{"compound": "Al5Cu5Co2", "space_group": "P3m1", "system": "point defect Pt_Co (next to 6 Al and 6 Co), doped with 25% platinum", "method": "LDA", "electronic density of states near the Fermi level (within about 0.4 eV) [states/eV per atom]": 0.523, "spin polarization near the Fermi level [%]": -16.22, "net magnetic moment of the simulation cell (spin only) [Bohr magnetons]": 1.884, "maximum spin magnetic moment on a single atom [Bohr magnetons]": 0.735}
{"compound": "AgAu2Mg2", "space_group": "P4/mbm", "method": "r2SCAN", "calculated bandgap energy [eV]": 0.00}